ωB97M-V//r²SCAN+rVV10 predicts that triethylaluminium adsorbed on a full inhibitor layer of (dimethylamino)trimethylsilane (bound by SiMe3(NMe2) + H* → SiC3H9* + C2H7N; 2.8 per nm²), less one molecule per cell, on a-SiO₂ slab with 4.1 surface OH per nm² (1.45 nm² supercell) (remark: not checked against measurements; one patch of a glass that a learned potential made; the slab has a lower form) has an adsorption energy of the intact molecule, negative when bound of -1.15 eV.